Calculated properties

[DFT (r2SCAN)] Al3NP2 (C222, no. 21), oxygen-on-nitrogen substitution, 1 in 4 (remark: doubtful: it includes the strain energy of another functional's geometry): substitution energy = -1.14 eV
[DFT-PBEsol] Te2S (C2, no. 5), phosphorus-on-tellurium substitution, 1 in 16: substitution energy = 0.43 eV
[MACE-MPA-0 (machine-learned potential)] sederholmite (nickel(II) selenide), aluminum-on-nickel substitution, 1 in 16: substitution energy = -0.54 eV
[DFT-PBEsol] Co3NiB2 (Cmmm), Cu substituting for Co (site 3 of 3), 1 in 18: substitution energy = 0.50 eV